Computed values

1. Li-Hg-Zn compound LiHgZn (Pnma, no. 62): r2SCAN, from the optical spectrum intraband plasma frequency 6.02 eV
2. LaBiNb2O8 (C2): DFT (PBEsol) (remark: without LO-TO splitting) highest phonon wavenumber at q = 0 (without LO–TO splitting) 758 cm-1
3. calcium zirconium phosphide CaZr$_{4}$P$_{5}$ (I4/m, no. 87): a learned potential, quasi-harmonic to first order, on a structure that the potential relaxed and DFT didn't axial thermal expansivity (1/c)(dc/dT) at 300 K from an ML potential 9.1 ppm/K
4. trilithium niobate (C2, no. 5): PBE0 computed minimum direct band gap 5.39 eV, ρ$_{calc}$ 4.03 g/cm^3
5. NaTaTe2 (P63/mmc): r2SCAN+rVV10 with independent particles and G0W0's gap, at long wavelengths long-wavelength birefringence in the independent-particle approximation 0.828, zero-frequency IPA refractive index n(0) 3.63
6. Zr2RuRh (Fm-3m): DFT (r2SCAN) E$_{form}$ -0.74 eV/atom
7. InIBr$_{2}$Cl$_{2}$ (C2/m, no. 12): hybrid DFT (HSE06) computed band-gap energy 1.97 eV
8. rubidium platinum germanide RbPt$_{4}$Ge$_{3}$ (P4/mmm, no. 123): DFT (r2SCAN) E$_{form}$ -0.45 eV/atom